formula  symmetry  case  theory  theoretical bandgap [eV]
ordered Ge₀.₅Si₀.₅O₂  Cmmm, #65  (001)-plane biaxial strain: -2%  HSEsol  5.51
Zr₂MoAu  Fm3̄m, #225  -  r²SCAN-L  0.00
Mg₂CdHg₂Te₅  R3m, #160  -  DFT-LDA  0.17
ZnSiN2  R3m  at 10 GPa  PBEsol+D3  0.95